Simulation summary

WSSe (#156), P3m1-ordered, unlike-pair fraction 33%; RPA@r²SCAN; total energy minus that of the P3m1 configuration in which 13% of pairs are unlike: -1.201 meV per atom